Computed values

crystal & symmetry & case & functional & calculated band gap E$_{g}$ [eV] \\
\hline
monoclinic Sn2SeSO10 & #5 & under an applied pressure of 3 GPa & PBEsol & 2.37 \\
NiFeAg$_{2}$Co$_{6}$ & Amm2 & - & r2SCAN & 0.00 \\